Calculated properties

r2SCAN meta-GGA gives intermetallic BaAuIn (space group P-6m2) an interband imaginary permittivity ε″ at 0.5 eV of 31, an interband imaginary permittivity ε″ at 0.75 eV of 32, an interband imaginary permittivity ε″ at 1 eV of 31, an interband imaginary permittivity ε″ at 1.25 eV of 23, an interband imaginary permittivity ε″ at 1.5 eV of 16 and an interband imaginary permittivity ε″ at 2 eV of 10. r2SCAN+U predicts that the cesium plutonium chloride Cs4PuCl6 (space group Cmce) has a width of the fully spin-polarized energy window below the VBM of 4.97 eV and an absolute difference between majority- and minority-spin CBM energies of 0.11 eV. r2SCAN+U shifted to the HSE06 gap predicts that Fe1 Li2 O8 S2 (space group P21/c) has a n_∞ of 1.60, an ε_inf of 2.57, a refractive index at 589 nm of 1.62, a static electronic birefringence of 0.008, a double refraction for 589 nm light of 0.008 and an Abbe's number of 66. r2SCAN meta-GGA gives Sc3MgAg2 (space group P4/mmm) a plasma frequency of 4.20 eV, a v_F,rms of 4.21 ×10⁵ m/s, a bulk resistivity × electron mean free path of 12.3 ×10⁻¹⁶ Ω m², a minimum plasma energy ħω_p of 3.79 eV, a maximum plasma frequency of 4.39 eV and a resistivity–mean free path product along the best axis of 11.7 ×10⁻¹⁶ Ω m². r2SCAN meta-GGA gives intermetallic Pt6AuAl (space group P4/mmm) a Fermi-level density of states of 1.01 per eV per atom. r2SCAN meta-GGA gives intermetallic VFePd6 (space group P4/mmm) a magnetic moment at the V site of 1.55 Bohr magnetons and a magnetic moment at the Fe site of 3.62 Bohr magnetons. r2SCAN meta-GGA predicts that the potassium lanthanum cadmium oxide KLaCdO3 (space group P21/m) has an electric field gradient V_zz at K of 1.83 ×10²¹ V/m², an asymmetry parameter of the electric field gradient at K of 0.98, a K quadrupolar coupling constant C_Q (absolute value) of 2.66 MHz, a highest ν_NQR(K) of 1.53 MHz, an electric field gradient V_zz at La of 13.8 ×10²¹ V/m² and an asymmetry parameter of the electric field gradient at La of 0.06. r2SCAN+rVV10 predicts that K4NiP2S8 (space group P-1) has an effective electron mass at 24° to the [10−1] direction of 1.9 m0, an effective electron mass at 5° to the [101] direction of 5.4 m0 and an effective electron mass at 2° to the b* axis of 36 m0.